DFT results

ZrSeTe [P3m1], neutral H interstitial, 27-atom cell
functional: r2SCAN+D3(BJ)
largest shift of a host atom: 0.224 Å

InGaNAs [R3m], neutral N vacancy, 28-atom cell
functional: PBE
largest shift of a host atom: 0.553 Å

In2GeSiO7 [Cm], neutral In interstitial, 33-atom cell
functional: PBEsol
largest shift of a host atom: 1.071 Å

Mg2Hg2ZnTe5 [Cm], neutral Mg interstitial, 30-atom cell
functional: PBEsol
largest shift of a host atom: 2.666 Å

Au₃Pd [I4/mmm, tetragonal], Oᵢ (q = 0) defect, 32-atom cell
functional: PBEsol
largest shift of a host atom: 0.243 Å

SnSi₃CGe₃ [R3m, rhombohedral], C_Si (q = 0) defect, 32-atom cell
functional: PBE
largest shift of a host atom: 0.428 Å

NaCl-type SnTe, Liᵢ (q = 0) defect, 32-atom cell
functional: r²SCAN
largest shift of a host atom: 0.300 Å

CuAgMg₂Sb₂ [R3m, rhombohedral], Liᵢ (q = 0) defect, 24-atom cell
functional: PBE
largest shift of a host atom: 0.144 Å

Mo₄WTaP₆ [Pmm2, orthorhombic], Hᵢ (q = 0) defect, 24-atom cell
functional: PBEsol
largest shift of a host atom: 0.029 Å

Mg₃ICl₅ [P31m, trigonal], Clᵢ (q = 0) defect, 27-atom cell
functional: r2SCAN+D3(BJ)
largest shift of a host atom: 0.690 Å

GaAl₆BP₈ [I4̄m2, tetragonal], Al_P (q = 0) defect (next to 1 B), 32-atom cell
functional: PBEsol
largest shift of a host atom: 0.262 Å

GaScCu₂O₄ [P3̄m1, trigonal], Hᵢ (q = 0) defect, 32-atom cell
functional: PBE
largest shift of a host atom: 0.082 Å

C14 Laves phase Re₂Zr, Nᵢ (q = 0) defect, 36-atom cell
functional: r²SCAN
largest shift of a host atom: 0.281 Å

CsAuSe [Cmcm], neutral Cs interstitial, 24-atom cell
functional: PBEsol
largest shift of a host atom: 1.657 Å

K4ZnAs2 [R-3m], neutral Li interstitial, 28-atom cell
functional: PBEsol
largest shift of a host atom: 2.924 Å

Al₂Ga₄As₅N [Pm, monoclinic], v_Al (q = 0) defect (next to 1 N), 24-atom cell
functional: r²SCAN
largest shift of a host atom: 0.733 Å

MgCaC₄ [Cm, monoclinic], Mgᵢ (q = 0) defect, 24-atom cell
functional: PBE
largest shift of a host atom: 0.915 Å

rock-salt ZrN [Fm3̄m, cubic], Nᵢ (q = 0) defect, 32-atom cell
functional: r²SCAN
largest shift of a host atom: 0.329 Å

SiCO₄ [P2, monoclinic], v_O (q = 0) defect (site 2 of 6), 36-atom cell
functional: PBEsol
largest shift of a host atom: 0.451 Å

GaAl3O6 [R3], neutral Li interstitial, 40-atom cell
functional: LDA
largest shift of a host atom: 0.300 Å

PtIrGeSi [Pmc2₁, orthorhombic], Nᵢ (q = 0) defect, 32-atom cell
functional: PBEsol
largest shift of a host atom: 0.408 Å

MnGeO₃ [R3c, rhombohedral], Oᵢ (q = 0) defect, 40-atom cell
functional: PBE
largest shift of a host atom: 0.583 Å

rock-salt HfN [Fm-3m], neutral N interstitial, 32-atom cell
functional: PBE
largest shift of a host atom: 0.327 Å

Ga3AlN2As2 [Cmm2], neutral Al vacancy, 32-atom cell
functional: PBEsol
largest shift of a host atom: 0.499 Å